Computed values

With TASK on r2SCAN geometries, we obtain for 4H-SiC (P63mc) with Cd on 1.56% of the C sites (7.6×10²⁰ cm⁻³) (periodic array of neutral dopants, site beside 4 Si (hexagonal), at the undoped r2SCAN lattice, site symmetry 3m, no spin-orbit coupling) (remark: not checked against measurements) a calculated mean energy of the lowest minority-spin Cd p level in the gap (above the valence band edge) of 1.92 eV, a calculated bottom of the lowest minority-spin Cd p level in the gap (above the valence band edge) of 1.84 eV, a calculated top of the lowest minority-spin Cd p level in the gap (above the valence band edge) of 1.97 eV, a filling of the lowest minority-spin Cd p level in the gap of 100 % and a share on Cd of the lowest minority-spin Cd p level in the gap of 29 %.